Calculated properties

[DFT-r2SCAN] Ca6SnO8 in Fm-3m, lattice parameters set to Cd6SnO8 values: mean nearest-neighbour distance = 2.224 Å, ⟨dNN⟩ (Ca site, 6-fold coordination) = 2.352 Å
[DFT-r2SCAN] InGaNBi in Pmn2_1, lattice parameters set to InGaNSb values: mean nearest-neighbour distance = 2.173 Å, ⟨dNN⟩ (Bi site, 4-fold coordination) = 2.711 Å